Stillinger-Weber (force field) predicts that CdZn5SeTe5 in P3m1, #156 has an atomic volume of 28.2 A^3/atom.